DFT results

Crystal  Case  Theory  Remark  Stable charge state at the VBM of amorphous InGaZn4O7 [e]  Stable defect charge for the Fermi level at the bottom of the conduction band of amorphous InGaZn4O7 [e]
oxygen interstitial close to the amorphous HfO2/amorphous InGaZn4O7 interface  0.5 Å into the amorphous InGaZn4O7 from interface 1, bonded to 1 Ga + 1 In + 2 Zn at charge 0, bonded to 1 Ga + 1 In + 2 Zn at charge -2  TASK  one site in one model; shallow levels aren't counted; includes a wider rearrangement of the stack; the defect moves or rebonds away from this site  0.00  -2